| crystal | symmetry | theory | result |
|---|---|---|---|
| SrWON2 | P1 | HSE06 hybrid DFT | calculated band gap 1.42 eV |
| Rb2TmYTe4 | P2/m | r²SCAN+rVV10 shifted to the HSE06 gap | refractive index at 589 nm (perpendicular to the ab plane) 2.56; refractive index at 589 nm (along b) 2.81; refractive index at 589 nm (along a) 2.82 |
| Ta<sub>4</sub>Nb<sub>4</sub>Mo<sub>3</sub> | C2/m, no. 12 | r2SCAN meta-GGA | interband ε2 (3 eV) 19; interband ε2 (5 eV) 19 |
| ordered Hf<sub>0.5</sub>Ti<sub>2.5</sub>Ru<sub>2</sub> | P4/mmm, no. 123 | r2SCAN meta-GGA | colour CIELAB (L*) 80; colour CIELAB (a*) 1; colour CIELAB (b*) -2; colour CIELAB (C*) 2 |